Computed values

r2SCAN gives a (112)-oriented surface of Al9Cu2Y3 in Immm, No. 71 a surface energy of 1.4 J/m2.

r2SCAN predicts that a (011)-oriented surface of Zn2NCl in Pna2_1, No. 33 has a surface energy of 0.7 J/m2.

r2SCAN gives a (101)-oriented surface of Pt3NiSi4 in Pmn2_1, No. 31 (no spin) a surface energy of 1.4 J/m2.

r2SCAN gives a (10-11)-oriented surface of CoTiGe in P-62m, No. 189 a surface energy of 2.1 J/m2.

r²SCAN+rVV10 gives the (010) surface of Ac2MgHfTe6 in P21/c a surface energy of 0.6 J/m2.

r²SCAN+rVV10 predicts that the (101) surface of GdCd7Zn8AsTe7Se8 in Cm has a surface energy of 0.5 J/m2.

r2SCAN gives the (10-12) surface of Ti3Mo2SiC4 in P63/mmc a surface energy of 2.4 J/m2.

r2SCAN predicts that a (210)-oriented surface of VCuSr2O6 in Fm-3m, No. 225 has a surface energy of 1.0 J/m2.

r²SCAN+rVV10 gives a (100)-oriented surface of Tl3KCl4 in Im-3m, No. 229 a surface energy of 0.4 J/m2.

r2SCAN gives a (107)-oriented surface of Ni5La2P5 in I4/mmm, No. 139 (no spin) (remark: perhaps lowered by a distortion) a surface energy of 1.0 J/m2.

r2SCAN predicts that a (10-10)-oriented surface of Ti3La2O9 in P-3c1, No. 165 has a surface energy of 1.1 J/m2.

r2SCAN gives a (001)-oriented surface of AlCuPt4 in C2/m, No. 12 a surface energy of 1.3 J/m2.

r2SCAN gives a (11-20)-oriented surface of Ga4Sc2O9 in P-3c1, No. 165 a surface energy of 1.1 J/m2.

PBEsol gives a (10-1)-oriented surface of Ti3Hf3C2N3 in Cm, No. 8 a surface energy of 1.9 J/m2.

r2SCAN gives a (30-31)-oriented surface of Al3Pd2Sm in P6/mmm, No. 191 a surface energy of 1.6 J/m2.

r2SCAN gives a (001)-oriented surface of CaLiB9 in C2/m, No. 12 (remark: may be polar) a surface energy of 1.9 J/m2.